Simulation summary

BaAgAuSiSe₄ (#5) by DFT-LDA -> mixing enthalpy with respect to I222 BaAu₂SiSe₄ and I222 BaAg₂SiSe₄ 0.629 meV/atom